r2SCAN+rVV10 predicts that RbAcSnS<sub>3</sub> [P2<sub>1</sub>/m] has an effective mass of electrons of 0.55 m_0.
r2SCAN+rVV10 gives Cs<sub>2</sub>SnAsH [P2<sub>1</sub>/m] an effective mass of electrons of 0.28 m_0.
r2SCAN meta-GGA gives ordered Hg<sub>0.5</sub>Zn<sub>0.5</sub>O [R-3m] an effective mass of electrons of 0.36 m_0.
r2SCAN meta-GGA gives SrMg2P2 [P-3m1] an effective mass of electrons of 0.41 m_0.
r2SCAN+rVV10 predicts that C<sub>3</sub>H<sub>8</sub>N<sub>10</sub>O [P-1] has an effective mass of electrons of 11.00 m_0.
r2SCAN+rVV10 predicts that LiBaTaS<sub>4</sub> [P2<sub>1</sub>/m] has an effective mass of electrons of 1.20 m_0.
r2SCAN meta-GGA predicts that Ag<sub>2</sub>Sc<sub>2</sub>PuS<sub>6</sub> [C2/m] has an effective mass of electrons of 13.00 m_0.
r2SCAN+rVV10 predicts that Cs<sub>4</sub>LaPm<sub>3</sub>Se<sub>8</sub> [R-3m] has an effective mass of electrons of 0.54 m_0.
r2SCAN meta-GGA predicts that CrN [P6<sub>3</sub>/mmc] has an effective mass of electrons of 1.10 m_0.
r2SCAN+rVV10 predicts that LiAcCl<sub>4</sub> [I4<sub>1</sub>/a] has an effective mass of electrons of 9.50 m_0.
r2SCAN+U predicts that Sr2ScUO6 [P21/c] has an effective mass of electrons of 2.00 m_0.
r2SCAN+rVV10 gives RbK2SbCl6 [R3] an effective mass of electrons of 4.10 m_0.
r2SCAN+rVV10 predicts that ThSn2F8 [C2/m] has an effective mass of electrons of 1.00 m_0.
r2SCAN meta-GGA predicts that Ce<sub>2</sub>PuSb<sub>2</sub>N<sub>2</sub> [C2/m] has an effective mass of electrons of 8.90 m_0.
r2SCAN+rVV10 predicts that Ra(OH)Br·2H<sub>2</sub>O [P4/nmm] has an effective mass of electrons of 0.36 m_0.
r2SCAN+rVV10 gives K<sub>2</sub>LaPmTe<sub>4</sub> [P2/m] an effective mass of electrons of 0.57 m_0.
r2SCAN+U predicts that RbGdMnO3 [Cmcm] has an effective mass of electrons of 0.55 m_0.
r2SCAN+rVV10 gives C<sub>12</sub>H<sub>19</sub>NNiSi [P-1] an effective mass of electrons of 11.00 m_0.
r2SCAN+rVV10 gives C14H17N3O5 [P-1] an effective mass of electrons of 19.00 m_0.
r2SCAN meta-GGA gives RbSb(PO4)2 [P-3] an effective mass of electrons of 1.10 m_0.
r2SCAN meta-GGA predicts that TaSbO<sub>4</sub> [Pc] has an effective mass of electrons of 1.30 m_0.
r2SCAN+rVV10 predicts that SrSn4Se6 [P1] has an effective mass of electrons of 0.39 m_0.
r2SCAN+U predicts that LaCr<sub>3</sub>(BO<sub>3</sub>)<sub>4</sub> [R32] has an effective mass of electrons of 3.70 m_0.
r2SCAN+U+rVV10 gives CsWBr<sub>6</sub> [R3m] an effective mass of electrons of 2.50 m_0.